DFT results

According to rev-vdW-DF2, BHOH/W(110) has a d_min(B–W), adsorbate B to surface W of 2.21 Å, a d_min(H–W), adsorbate H to surface W of 1.84 Å, a d(B–H) in the adsorbate of 1.35 Å, a d(B–O) in the adsorbate of 1.37 Å and a d(O–H) in the adsorbate of 0.97 Å.